{"formula": "CdPbSTe", "sg": "No. 160", "xc": "PBEsol", "calculated minimum direct band gap [eV]": 1.040}
{"formula": "Cu3Li5", "sg": "No. 123", "xc": "PET-OMAD-S (machine-learned potential)", "isotropic shear modulus μ (Hill approximation) [GPa]": 13.78, "isotropic Young's modulus in the Voigt–Reuss–Hill (VRH) scheme [GPa]": 36.55, "elastic stiffness coefficient c11 [GPa]": 66.35, "elastic stiffness coefficient c12 [GPa]": 10.95, "elastic stiffness coefficient c13 [GPa]": 28.17, "elastic stiffness coefficient c33 [GPa]": 48.95}
{"formula": "CuAuRb2Se2", "sg": "No. 12", "case": "on the lattice of Cs2AuCuSe2", "xc": "PBEsol", "lowest optical-branch frequency at the BZ center (negative for an imaginary mode) [cm^-1]": 23.09, "direction-averaged optical dielectric constant": 4.719, "directionally averaged long-wavelength refractive index": 2.172}
{"formula": "Ru4Zn2AlGe", "sg": "P4/mmm", "xc": "r²SCAN+D3(BJ)-ATM", "mean atomic volume [Å^3/atom]": 13}